{"formula": "amorphous HfO2 surface with an OH density of 6.7 nm⁻²", "case": "reaction O-H* + GaCl3 → O-GaCl2* + HCl at a full inhibitor layer of aniline (bound by aniline + OH* → C6H6N* + H2O; 4.2 per nm²), less one molecule per cell,, 1.19 nm² supercell", "xc": "optB88-vdW//r2SCAN+rVV10", "remark": "not checked against measurements; one patch of a glass that a learned potential made", "apparent activation energy relative to the separated reactants [eV]": -0.52, "activation barrier from the adsorbed state [eV]": 0.67, "change in transition-state energy due to the inhibitor (inhibited − uninhibited, most favorable site on each) [eV]": 0.57, "adsorbed-product state energy with respect to the isolated reactants [eV]": -0.96, "net reaction energy with reactants and products at infinite separation [eV]": -0.58}